Calculated properties

crystal	space group	theory	largest lasting moment of a d shell in the paramagnet [μB]	largest instantaneous moment of a d shell [μB]	mass enhancement of the quasiparticles
CoNi5	P2/m	PBEsol+DMFT	1.172	1.720	2.404